First-principles data

Formula; Space group; Case; Method; Remark; Result
Al3 Nb1; No. 139; sulfur trapped by the aluminum vacancy, lowest-energy Al site, S coordinated by 4 Nb and 8 Al, vacancy formation energy included, S referenced to S2 gas and Al to the pure element; r2SCAN+rVV10 on rescaled r2SCAN geometries; not checked against measurements; "solution energy without ZPE correction 1.04 eV; E_sol incl. r2SCAN ZPE 1.06 eV"
VSi2; P6222; O trapped at a vacancy of V, O next to 3 Si, including the vacancy's formation, O taken from H2O with release of H2, removed V referred to the pure element; PBEsol on rescaled r2SCAN geometries; not checked against measurements; "solution energy without ZPE correction 4.16 eV; E_sol incl. r2SCAN ZPE 3.94 eV"
HfN; Fm-3m; interstitial C, most stable site, C taken from CH4 with release of H2; RPBE on rescaled r2SCAN geometries; not checked against measurements; "solution energy without ZPE correction 5.32 eV; E_sol incl. r2SCAN ZPE 4.79 eV"
a-Ta2O5; -; one Ne atom, min.-energy site, 1 cell, d(center–nearest atom) = 3.07 Å in pristine glass, min. contact d(Ne···O) = 3.07 Å; PBE0-D3(BJ) on r2SCAN+rVV10 geometries; "not checked against measurements; a learned potential made the glass"; binding energy of the dissolved species in the host (free gas as zero, negative if bound) -0.13 eV
Al1 Rh1; No. 221; Ir incorporated on the Rh sublattice (IrRh); RPBE on r2SCAN geometries; not checked against measurements; defect formation energy of dissolved Ir, chemical potentials fixed by bulk Ir and bulk Rh 0.27 eV
C1 W2; No. 162; Bi incorporated on the C sublattice (BiC), lowest of the nonequivalent sites, elemental-reference or zero-vacancy-energy bounds for the rich limits, equilibrium with other compounds disregarded; optB86b-vdW on r2SCAN geometries; not checked against measurements; "solution energy of Bi under W-rich conditions, relative to bulk Bi 8.88 eV; solution energy of Bi under C-rich conditions, relative to bulk Bi 9.04 eV"
N1 Ta2; No. 162; Cd incorporated on the Ta sublattice (CdTa); r²SCAN; not checked against measurements; defect formation energy of dissolved Cd, chemical potentials fixed by bulk Cd and bulk Ta 3.30 eV
one excess Ir atom in organosilicate low-k dielectric (SiCOH) with 1/4 of bridges as CH2; -; defect charge +2, E_F at mid-gap, mean over cells (lowest-energy site in each); PBEsol on r2SCAN geometries; "not checked against measurements; the glass is a bond-switching model; an electronic state is unsure"; "solution energy relative to bulk Ir 7.88 eV; solution energy relative to a free iridium atom -0.50 eV"